formula, symmetry, theory, result
monoclinic CuMn3Cl8 (copper manganese chloride), #12, r²SCAN+U+rVV10, mean electron mass 3.10 electron masses
V8W3Al, R3m, r2SCAN, states at the Fermi level 0.93 per eV per atom